First-principles data

| Formula | Method | Binding of NH3 [kJ/mol] | Binding of H2O [kJ/mol] | Binding of PH3 [kJ/mol] | Largest sphere that passes [Å] |
|---|---|---|---|---|---|
| ATS-structured GaPO4 with silicon substitution and a compensating proton | PBE-D4 | 124 | 67.6 | 46.6 | 5.9 |